DFT results

According to SevenNet-0 (machine-learned potential), a C-for-N substitution in Sc4Ge2N (space group I4/mmm) (1 in 5) has a substitution energy of 2.51 eV.
At the HISS level, a thin (110)-oriented layer of TiTa2Ru4Al (about 9 Å thick, with Ga for the outermost Al) shows a density of states within about 0.2 eV of the Fermi level of 0.255 states/eV per atom.
According to HSE, ScVO3(0001) (space group R-3) (9.3 Å film) has an ionization potential of 6.34 eV.
At the PET-MAD-S 1.6 (machine-learned potential) level, an As-for-S substitution (site 4 of 4) in TaSn3S8 (space group P-3m1) (1 in 24) (remark: doubtful: it includes the strain energy of another functional's geometry) shows a substitution energy of 2.29 eV.
At the r2SCAN+SOC level, IrPd5(11-20) (space group P-6m2) (6.8 Å film) shows a density of states within about 0.2 eV of the Fermi level of 1.737 states/eV per atom.
At the r²SCAN level, ordered YPt2In0.5Ga0.5 (space group P-3m1) shows a density of states within about 0.2 eV of the Fermi level of 0.496 states/eV per atom.
According to HSE, the (10-10) surface of Mn2Ge (space group P63/mmc) (3.6 Å film) has a density of states within about 0.2 eV of the Fermi level of 0.326 states/eV per atom, a spin polarisation near the Fermi level of 31.95 % and a largest spin moment on one atom of 4.157 μB.
At the RS-DDH level, TaNbO5 (space group P4/nmm) shows a calculated band gap of 4.48 eV.